DFT results

## tetragonal beryllium sodium fluoride BeNa₂F₄ [I4̄2m]
DFT (PBEsol) results
lowest q = 0 optical phonon frequency ν_opt (minus sign if imaginary): 72.60 cm-1
average high-frequency dielectric constant: 1.789
direction-averaged n(0): 1.337
double refraction (ne − no): -0.003